Computed values

Within PBEsol, Ba3PbO5 in P-43m, no. 215 is found to have an electron effective mass of 0.40 m_e.

Y3Au2Ag3 in P-62m, no. 189 (uniaxial [11-20] strain of +2%) was studied in SevenNet-l3i5 (machine-learned potential), where its energy relative to the unstrained cell equals 1.697 meV/atom and its uniaxial stress, positive in tension equals 1.158 GPa.

Within r2SCAN, SrCa3Cu4 in P3m1, no. 156 (uniaxial [1-100] strain of -1%) is found to have a lattice constant a of 4.161 Å, a lattice constant c of 14.55 Å, a density of 3.491 g/cm³, a mean distance to the nearest neighbour of 2.726 Å, a shortest distance from Sr to its first shell of neighbours of 3.165 Å and a longest distance from Sr to its first shell of neighbours of 3.194 Å.

V4MnRu in P4/mmm was studied in r2SCAN, where its density equals 7.827 g/cm³, its mean distance to the nearest neighbour equals 2.536 Å, its lattice constant a equals 2.923 Å, its lattice constant c equals 8.935 Å and its mean distance from the Mn site to its 8 nearest neighbours equals 2.502 Å.